wurtzite gallium mononitride (P6₃mc), Ag interstitial defect by r²SCAN -> nearest-neighbour Ag–N distance, charge state +1 2.07 Å